Computed values

| crystal | space group | system | theory | E_vac − E_F [eV] |
|---|---|---|---|---|
| hexagonal intermetallic BaAgZn | No. 187 | (11-22) facet | r2SCAN | 2.6 |
| cubic titanium antimonide (Ti4Sb3) | No. 220 | (100) facet | r2SCAN | 4.2 |